Calculated properties

Task: estimate the rev-vdW-DF2 result for CH3NC(CH3)N on Al-terminated NiAl(100).
Answer: shortest bond from adsorbate N to surface Al 1.92 Å, longest C-N bond length within the adsorbate 1.47 Å and C-C bond length within the adsorbate 1.51 Å

Task: estimate the vdW-DF2 result for Hf(NEtMe)4 adsorbed on bare Al(111) (molecular adsorption, coverage 0.69 nm⁻²).
Answer: shortest bond from adsorbate N to surface Al 2.00 Å